transition-state theory on optB88-vdW//r²SCAN+rVV10 predicts that the reaction [C2H2N3]* + MoO2Cl2 → Cl* + [C2H2N3]MoO2Cl at a full inhibitor layer of 1,2,4-triazole (bound by triazole + OH* → C2H2N3* + H2O; 3.4 per nm²) on amorphous SiO2 film surface with an areal OH density of 4.1/nm² (cell footprint 1.45 nm², gas pressure set to 10 Pa) (remark: not checked against measurements; one patch of a glass that a learned potential made; the slab has a lower form; with estimated vibrations) has a log10[k_des(product) (s⁻¹)] at 400 °C of 12.5.